Computed values

C5H6ClCrNO3 [Cc, #9] by r2SCAN+rVV10 → nitrogen 2p occupation number per atom 3.5, N 2p-band center vs. VBM (occupied states) -5.98 eV, hydrogen 1s occupation number per atom 0.6, H 1s-band center vs. VBM (occupied states) -5.36 eV, chromium 3d occupation number per atom 4.0, Cr 3d-band center vs. VBM (occupied states) -3.13 eV
Ra(HF2)2 [Fddd] by r2SCAN shifted to the HSE06 gap → E_onset (direct absorption, α = 1/μm) 9.09 eV, theoretical absorption onset energy minus bandgap 0.19 eV, E_onset (direct absorption, α = 10/μm) 9.91 eV, optical absorption coefficient for vertical transitions at a wavelength of 589 nm 0.00 per μm, theoretical maximum power conversion efficiency of a 0.5 μm thick solar cell from direct absorption 0.0 %
ScCuIn [Pmma, #51] by r²SCAN → width of the energy range where the principal components of Re ε differ in sign 0.13 eV, mean imaginary part of the interband dielectric function from 800 to 2500 nm 39
BaSr4Mg5 [P4/mmm] by r²SCAN → unscreened Drude plasma energy 3.93 eV, minimum unscreened plasma energy over polarizations 3.52 eV, energy of the lowest plasmon mode 8.02 eV, −Re(ε)/Im(ε) at a wavelength of 633 nm 0.30, solar absorptance of an opaque sample 36 %, visible light transmittance of a 10 nm film 37 %